| crystal | space group | functional | remark | HSE06 mean altermagnetic band splitting [eV] |
|---|---|---|---|---|
| Na4CrO5 | #1 | a test of r2SCAN+U's magnetic order (no splitting calculated) | not an altermagnet | 0.000 |
| struvite-type NH4CoPO4·6H2O | - | a test of r2SCAN+U+rVV10's magnetic order (no splitting calculated) | not an altermagnet | 0.000 |
| double perovskite Sr2GdRuO6 | - | a test of r2SCAN's magnetic order (no splitting calculated) | not an altermagnet | 0.000 |
| Bi5V2O12 | #5 | a test of r2SCAN+U's magnetic order (no splitting calculated) | not an altermagnet | 0.000 |
| V2Mo2O11 | #166 | a test of r2SCAN+U's magnetic order (no splitting calculated) | not an altermagnet | 0.000 |
| CoOF | #31 | HSE06 | - | 0.0673 |
| YMoO3 | #62 | HSE06 | - | 0.017 |
| VO | #59 | a test of r2SCAN+U's magnetic order (no splitting calculated) | not an altermagnet | 0.000 |
| MnAsO4 | #14 | a test of r2SCAN+U's magnetic order (no splitting calculated) | not an altermagnet | 0.000 |
| GaCrF6 | #148 | a test of r2SCAN+U's magnetic order (no splitting calculated) | not an altermagnet | 0.000 |
| Ho2V2O7 | Fd-3m | a test of r2SCAN's magnetic order (no splitting calculated) | not an altermagnet | 0.000 |
| Bi2VO5 | #15 | a test of r2SCAN+U's magnetic order (no splitting calculated) | not an altermagnet | 0.000 |
| Y3VO6 | #148 | a test of r2SCAN+U's magnetic order (no splitting calculated) | not an altermagnet | 0.000 |
| CuC6H10O4N2·2H2O | P21 | HSE06 | - | 0.0241 |
| CoAl2O4 | Fd-3m | a test of r2SCAN's magnetic order (no splitting calculated) | not an altermagnet | 0.000 |